Computed values

1. Cs1 O2 Rh1 (C2/m): r²SCAN V/N 23.4 Å³ per atom
2. NbVO4 (I41md): HSE06+D3 calculated energy band gap 2.37 eV